Crystal & Symmetry & Method & Computed band-gap energy [eV] \\
\hline
Ag₂ZnMgCs₂S₄ & C222, #21 & GGA-PBEsol & 2.2 \\